Calculated properties

Q: What does DFT (PBEsol) give for Ir3Co(100) surface (I4/mmm) (3.7 Å slab)?
A: The E_surf is 3.2 J/m2.

Q: What does HSE12s+SOC give for ThIr2Ge2 (P4/nmm)?
A: The calculated E_gap is 0.0 eV.